First-principles data

| formula | space group | system | functional | remark | result |
|---|---|---|---|---|---|
| amorphous GeSe2 | - | one H2O molecule, at one cell's lowest site, centred 3.08 Å from the nearest atom of the undisturbed glass, closest contact H to Se 2.54 Å | rev-vdW-DF2 on r2SCAN+rVV10 geometries | not checked against measurements; a learned potential made the glass | E_sol (vs. free gas, < 0 if bound) -0.50 eV |
| interstitial Cr atom in amorphous hydrogenated silicon nitride, a-SiN:H, containing 20 at.% H | - | charge +3, Fermi level at mid-gap, mean over cells' lowest sites | PBEsol on r2SCAN geometries | not checked against measurements; the glass is a bond-switching model; the glass settled further in some cells; the guest binds to a flaw of the glass in some cells | E_sol vs. bulk Cr 4.60 eV; E_sol vs. isolated Cr atom -0.14 eV |
| AuAl2 | No. 225 | interstitial phosphorus atom (P_{i}), most stable site, P takes a site of Au and pushes that atom out, P next to 8 Al, host Au displaced off the lattice sites, P taken from P2 gas | RPBE on rescaled r2SCAN geometries | not checked against measurements; the lowest interstitial has a host atom off its site, which may take a high barrier to reach; in the undisturbed crystal it would dissolve less, bind to vacancies more strongly and perhaps move faster | solution energy E_sol excluding zero-point energy 1.18 eV; zero-point-corrected dissolution energy (zero-point term from r²SCAN) 1.20 eV |
| W2N | No. 141 | chromium substitutional on tungsten (Cr_{W}) | RPBE on r2SCAN geometries | not checked against measurements; the host's order may not be its lowest | dissolution energy of Cr with elemental bulk Cr and W as reference states -0.50 eV |
| vitreous TiSi2O6 | - | one CH4 molecule, at one cell's lowest site, centred 2.75 Å from the nearest atom of the undisturbed glass, closest contact H to O 2.48 Å | r2SCAN on r2SCAN+rVV10 geometries | not checked against measurements; a learned potential made the glass; bonds of the glass change; counted from a lower form of the glass | E_sol (vs. free gas, < 0 if bound) 0.31 eV |
| Mo2C | No. 60 | interstitial chromium atom (Cr_{i}) | DFT-r2SCAN | not checked against measurements | E_sol(Cr) vs. bulk Cr 4.48 eV |
| IrSi | No. 62 | gold substitutional on iridium (Au_{Ir}) | optB86b-vdW on r2SCAN geometries | not checked against measurements | dissolution energy of Au with elemental bulk Au and Ir as reference states 0.94 eV |
| ZrC | No. 225 | magnesium substitutional on zirconium (Mg_{Zr}) | RPBE on r2SCAN geometries | not checked against measurements | dissolution energy of Mg with elemental bulk Mg and Zr as reference states 4.40 eV |
| vitreous LaAlO3 | - | one H2 molecule, at one cell's lowest site, centred 2.58 Å from the nearest atom of the undisturbed glass, closest contact H to O 2.27 Å | r2SCAN+rVV10 | not checked against measurements; a learned potential made the glass | E_sol (vs. free gas, < 0 if bound) -0.06 eV; zero-point energy correction to the solution energy 0.14 eV |
| vitreous Na2Si2O5 | - | one Ar atom, at one cell's lowest site, centred 2.63 Å from the nearest atom of the undisturbed glass, closest contact Ar to Na 2.80 Å | r2SCAN on r2SCAN+rVV10 geometries | not checked against measurements; a learned potential made the glass | E_sol (vs. free gas, < 0 if bound) 0.31 eV |
| W2C | No. 162 | indium substitutional on carbon (In_{C}), the lowest of the inequivalent sites | optB86b-vdW on r2SCAN geometries | not checked against measurements | solution energy of In relative to bulk In and diamond 7.34 eV |
| IrAl | Pm-3m | Hf on Ir's site | DFT-r2SCAN | not checked against measurements; the ideal crystal is unstable in this method; may not be converged with the cell's size | dissolution energy of Hf with elemental bulk Hf and Ir as reference states 3.08 eV |
| TiSi2 | No. 63 | manganese substitutional on titanium (Mn_{Ti}) | optB86b-vdW on r2SCAN geometries | not checked against measurements | dissolution energy of Mn with elemental bulk Mn and Ti as reference states 2.07 eV |
| HfC | No. 225 | germanium substitutional on hafnium (Ge_{Hf}) | PBEsol on r2SCAN geometries | not checked against measurements | dissolution energy of Ge with elemental bulk Ge and Hf as reference states 6.53 eV |
| TaN | No. 189 | bromine trapped by the nitrogen vacancy, Br next to 5 Ta and 6 N, including the vacancy's formation, Br taken from HBr with release of H2, removed N referred to the pure element | PBEsol on rescaled r2SCAN geometries | not checked against measurements | solution energy E_sol excluding zero-point energy 9.34 eV; zero-point-corrected dissolution energy (zero-point term from r²SCAN) 9.36 eV |
| TaC | No. 225 | gallium substitutional on carbon (Ga_{C}) | PBEsol on r2SCAN geometries | not checked against measurements | solution energy of Ga relative to bulk Ga and diamond 4.34 eV |
| Ti2AlC | No. 194 | interstitial gold atom (Au_{i}) | DFT-r2SCAN | not checked against measurements | E_sol(Au) vs. bulk Au 0.11 eV |
| Ta2C | P-3m1 | In on C's site, rich limits set by the pure elements or spontaneous vacancies, ignoring other compounds | PBEsol on r2SCAN geometries | not checked against measurements | dissolution energy of In from bulk In (Ta-rich) 7.50 eV; dissolution energy of In from bulk In (C-rich) 9.50 eV |
| an extra Be atom in hydrogenated amorphous silicon nitride (SiN:H) with 20% H | - | charge +1, Fermi level at mid-gap, mean over cells' lowest sites | DD-PBE0 on r2SCAN geometries | not checked against measurements; the glass is a bond-switching model; an electronic state is unsure; the glass settled further in some cells; the guest binds to a flaw of the glass in some cells | E_sol vs. isolated Be atom -3.52 eV |
| Ta4N3 | No. 139 | platinum substitutional on nitrogen (Pt_{N}), vacancy-ordered rock-salt structure, the lowest of the inequivalent sites | PBEsol on r2SCAN geometries | not checked against measurements | solution energy of Pt relative to bulk Pt and N2 7.10 eV |
| TiSi | No. 62 | bismuth substitutional on titanium (Bi_{Ti}) | RPBE on r2SCAN geometries | not checked against measurements | dissolution energy of Bi with elemental bulk Bi and Ti as reference states 5.47 eV |
| NiSi2 | No. 225 | interstitial germanium atom (Ge_{i}) | DFT-r2SCAN | not checked against measurements; it pushes an atom of Si off its site | E_sol(Ge) vs. bulk Ge 4.88 eV |
| MoP | No. 187 | interstitial tungsten atom (W_{i}) | DFT-r2SCAN | not checked against measurements; it pushes an atom of Mo off its site | E_sol(W) vs. bulk W 8.09 eV |
| Si-rich a-SiN:H (13% H) containing one added Ca atom | - | charge +2, Fermi level at mid-gap, mean over cells' lowest sites | r2SCAN+rVV10 on r2SCAN geometries | not checked against measurements; the glass is a bond-switching model | E_sol vs. bulk Ca -0.97 eV; E_sol vs. isolated Ca atom -3.20 eV |
| CoSi | No. 198 | chlorine trapped by the cobalt vacancy, Cl next to 5 Si and 2 Co, including the vacancy's formation, Cl taken from HCl with release of H2, removed Co referred to the pure element | RPBE on rescaled r2SCAN geometries | not checked against measurements | solution energy E_sol excluding zero-point energy 7.22 eV; zero-point-corrected dissolution energy (zero-point term from r²SCAN) 7.22 eV |
| ZrB2 | No. 191 | gallium substitutional on zirconium (Ga_{Zr}), rich limits set by the pure elements or spontaneous vacancies, ignoring other compounds | RPBE on r2SCAN geometries | not checked against measurements; may not be converged with the cell's size | dissolution energy of Ga from bulk Ga (Zr-rich) 4.99 eV; dissolution energy of Ga from bulk Ga (B-rich) 2.01 eV |
| Ni2Al3 | No. 164 | manganese substitutional on aluminum (Mn_{Al}), the lowest of the inequivalent sites, rich limits set by the pure elements or spontaneous vacancies, ignoring other compounds | DFT-r2SCAN | not checked against measurements | dissolution energy of Mn from bulk Mn (Ni-rich) -0.02 eV; dissolution energy of Mn from bulk Mn (Al-rich) 1.05 eV |
| TaB2 | No. 191 | interstitial zinc atom (Zn_{i}) | optB86b-vdW on r2SCAN geometries | not checked against measurements; it pushes an atom of B off its site | E_sol(Zn) vs. bulk Zn 7.35 eV |
| Ta2N | P-31m | Sb on N's site, the lowest of the inequivalent sites | PBEsol on r2SCAN geometries | not checked against measurements | solution energy of Sb relative to bulk Sb and N2 10.16 eV |
| RhAl | Pm-3m | Ir on Al's site, rich limits set by the pure elements or spontaneous vacancies, ignoring other compounds | RPBE on r2SCAN geometries | not checked against measurements | dissolution energy of Ir from bulk Ir (Rh-rich) 1.14 eV; dissolution energy of Ir from bulk Ir (Al-rich) 2.72 eV |
| NbSi2 | No. 180 | oxygen trapped by the silicon vacancy, O next to 1 Si, including the vacancy's formation, O taken from H2O with release of H2, removed Si referred to the pure element | RPBE on rescaled r2SCAN geometries | not checked against measurements | solution energy E_sol excluding zero-point energy 3.17 eV; zero-point-corrected dissolution energy (zero-point term from r²SCAN) 2.95 eV |
| V2AlC | P63/mmc | O trapped at a vacancy of Al, O next to 2 Al and 2 V, including the vacancy's formation, O taken from H2O with release of H2, removed Al referred to the pure element | PBEsol on rescaled r2SCAN geometries | not checked against measurements | solution energy E_sol excluding zero-point energy 2.02 eV; zero-point-corrected dissolution energy (zero-point term from r²SCAN) 1.81 eV |